First-principles data

- Ba5Mg(1 1 0) slab (P4/mmm, #123), film 6.1 angstroms in thickness: DFT-HSE06 (remark: doubtful: it includes the strain energy of another functional's geometry) surface energy 0.29 J m⁻²
- ordered Cs0.5Li0.5Cl(1 0 0) slab (P4/nmm, #129), film 12.1 angstroms in thickness: DFT-r2SCAN surface energy 0.22 J m⁻²
- BNbV(1 0 0) slab (I4/mmm, #139), film 8.2 angstroms in thickness: DFT-HSE06 (remark: doubtful: it includes the strain energy of another functional's geometry) surface energy 3.59 J m⁻²
- S6Sc5(0 1 0) slab (C2/m, #12), film 10.9 angstroms in thickness: vdW-DF3-opt2 (remark: doubtful: it includes the strain energy of another functional's geometry) surface energy 1.68 J m⁻²
- KTaO3 (C2/c), (001) surface, 10.5 Å film: DFT-HSE06 surface energy 0.56 J m⁻²
- mu-Fe7W6(10-11) slab, film 4.0 angstroms in thickness: PBEsol+SOC surface energy 3.70 J m⁻²
- TaAu5 (P4/mmm), (110) surface, 4.1 Å film: DFT-r2SCAN surface energy 1.35 J m⁻²
- Ga3Mn(1 0 0) slab (P42/mnm, #136), film 15.4 angstroms in thickness: MACE-MPA-0 (machine-learned potential) surface energy 1.25 J m⁻²
- Ru2GeSi (P21), (001) surface, 9.5 Å film: DFT (LDA) (remark: doubtful: it includes the strain energy of another functional's geometry) surface energy 2.60 J m⁻²
- BaSrCdAs2 (Cmc21), (100) surface, 6.7 Å film: TM (remark: doubtful: it includes the strain energy of another functional's geometry) surface energy 0.94 J m⁻²
- CuScZr4(1 1 0) slab (P4/mmm, #123), film 4.5 angstroms in thickness: DFT-r2SCAN surface energy 1.45 J m⁻²
- Al5CuMn4(1 1 0) slab (P4/mmm, #123), film 5.8 angstroms in thickness: DFT-PBEsol surface energy 2.04 J m⁻²
- BaCdOPo(11-20) slab (P63mc, #186), film 11.1 angstroms in thickness: DFT-PBEsol surface energy 0.33 J m⁻²
- AsScSr(1 0 0) slab (P4/nmm, #129), film 19.1 angstroms in thickness: DFT-HSE06 (remark: doubtful: it includes the strain energy of another functional's geometry) surface energy 0.79 J m⁻²
- Mo3V(1 1 0) slab (Fm-3m, #225), film 4.4 angstroms in thickness: PET-OMat-S (machine-learned potential) surface energy 2.69 J m⁻²
- RhRu5(1 0 0) slab (C2/m, #12), film 12.3 angstroms in thickness: DFT-PBEsol surface energy 3.48 J m⁻²
- Al2Ti3W3(10-10) slab (R32, #155), film 6.1 angstroms in thickness: HSEsol (remark: doubtful: it includes the strain energy of another functional's geometry) surface energy 2.62 J m⁻²
- CoSiTa4(1 0 0) slab (I422, #97), film 12.2 angstroms in thickness: MACE-MPA-0 (machine-learned potential) surface energy 2.80 J m⁻²
- Ag3AuMg(0 1 0) slab (Cmcm, #63), film 10.4 angstroms in thickness: DFT-HSE06 (remark: doubtful: it includes the strain energy of another functional's geometry) surface energy 0.90 J m⁻²
- In2MgRh3(10-10) slab (P-3m1, #164), film 11.6 angstroms in thickness: DFT-r2SCAN surface energy 1.91 J m⁻²
- AuClTe2(0 1 0) slab (Cm, #8), film 4.0 angstroms in thickness: DFT-HSE06 (remark: doubtful: it includes the strain energy of another functional's geometry) surface energy 0.26 J m⁻²
- palladium (Pd), (3 1 1) surface plane, film 10.5 angstroms in thickness: DFT-PBEsol surface energy 1.99 J m⁻²; vs expt.: Pd (fcc, Fm-3m): mean surface energy = 2.1 J/m²
- ordered TiNiGe0.5Si0.5(0 1 0) slab (Pmc21, #26), film 21.1 angstroms in thickness: HISS (remark: doubtful: it includes the strain energy of another functional's geometry) surface energy 2.73 J m⁻²
- SrZn(0 0 1) slab (Pnma, #62), film 9.3 angstroms in thickness: r2SCAN-L (remark: doubtful: it includes the strain energy of another functional's geometry) surface energy 0.53 J m⁻²